Calculated properties

- θ-TaN(0001), with a full layer of NH in the places of the next N, surface N atom (bonded to 3 Ta, and to Mo of the adsorbate; 0.1 Å above the adsorbate-free surface's top heavy atom) beside the adsorbed product of the step N-H* + MoO2Cl2 → N-MoO2Cl* + HCl, coverage 1.12 per nm²: r²SCAN on r²SCAN+rVV10 geometries (remark: an idealized termination; the program warned about the relaxation's electronic state; the product may have lower forms) ground-state Bader charge of N -1.45 e, Q$_{Bader}$ of N (final state, incl. core-hole charge) -1.26 e